Within r2SCAN+rVV10, AlN with dual cation substitution by Sr (8.33%) and Ge (8.33%) in the layered-hexagonal (h-BN-type) phase, layers held planar (zero stress, one Al$_{40}$Sr$_{4}$Ge$_{4}$N$_{48}$ special quasirandom structure (SQS)) is found to have an average effective coordination number of Al of 4.3, a mean interatomic distance from Al to its bonded neighbors of 1.955 angstrom, an average effective coordination number of Sr of 5.0, a mean interatomic distance from Sr to its bonded neighbors of 2.309 angstrom, an average effective coordination number of Ge of 4.8 and a mean interatomic distance from Ge to its bonded neighbors of 1.959 angstrom.
antipolar orthorhombic (Pbca) ZrO2 with Al on 6.25% of the cation sites and compensating vacancies on 1.56% of the O sites, with the dopants filling adjacent cation planes in turn, normal to the polar phase's c axis (stress-free, Zr30Al2O63 cell) was studied in r2SCAN+rVV10, where its average effective coordination number of Al equals 5.3, its mean interatomic distance from Al to its bonded neighbors equals 1.941 angstrom, its average effective coordination number of Zr equals 6.8, its mean interatomic distance from Zr to its bonded neighbors equals 2.145 angstrom, its average effective coordination number of O equals 3.4 and its mean interatomic distance from O to its bonded neighbors equals 2.128 angstrom.
zb Al$_{0.75}$Sc$_{0.25}$N with 2.08% anion substitution by As (zero stress, one Al$_{36}$Sc$_{12}$N$_{47}$As special quasirandom structure (SQS)) was studied in r2SCAN+rVV10, where its average effective coordination number of Al equals 3.9, its mean interatomic distance from Al to its bonded neighbors equals 1.909 angstrom, its average effective coordination number of Sc equals 4.0, its mean interatomic distance from Sc to its bonded neighbors equals 2.075 angstrom, its average effective coordination number of N equals 3.8 and its mean interatomic distance from N to its bonded neighbors equals 1.935 angstrom.
Within r2SCAN+rVV10, HfO$_{2}$ + 12.5 at.% Al (cation basis), orthorhombic Pbca, antipolar, with 3.12% of O sites empty to balance the dopant charge (on a (111) polar-phase template at +2% epitaxial strain, in its own energetically favored orientation, one Hf$_{28}$Al$_{4}$O$_{62}$ quasirandom configuration) is found to have an average effective coordination number of Al of 5.0, a mean interatomic distance from Al to its bonded neighbors of 1.905 angstrom, an average effective coordination number of Hf of 6.5, a mean interatomic distance from Hf to its bonded neighbors of 2.132 angstrom, an average effective coordination number of O of 3.2 and a mean interatomic distance from O to its bonded neighbors of 2.097 angstrom.
Within r2SCAN+rVV10, Al-doped polar orthorhombic ZrO$_{2}$ (Pca2₁) with Al on 12.5% of cation sites and charge-compensating vacancies on 3.12% of O sites ((111) film, 0% biaxial strain, one Zr$_{28}$Al$_{4}$O$_{62}$ SQS) (remark: the polar phase is strongly distorted) is found to have an average effective coordination number of Al of 5.1, a mean interatomic distance from Al to its bonded neighbors of 1.892 angstrom, an average effective coordination number of Zr of 6.3, a mean interatomic distance from Zr to its bonded neighbors of 2.128 angstrom, an average effective coordination number of O of 3.1 and a mean interatomic distance from O to its bonded neighbors of 2.089 angstrom.
Within r2SCAN+rVV10, antipolar orthorhombic (Pbca) Hf0.5Zr0.5O2 with Al on 12.5% of the cation sites and compensating vacancies on 3.12% of the O sites (clamped to the polar phase's (001) plane at +2% biaxial strain, in its own lowest orientation, one quasi-random Hf14Zr14Al4O62 cell) is found to have an average effective coordination number of Al of 5.1, a mean interatomic distance from Al to its bonded neighbors of 1.936 angstrom, an average effective coordination number of Hf of 6.4, a mean interatomic distance from Hf to its bonded neighbors of 2.127 angstrom, an average effective coordination number of Zr of 6.6 and a mean interatomic distance from Zr to its bonded neighbors of 2.152 angstrom.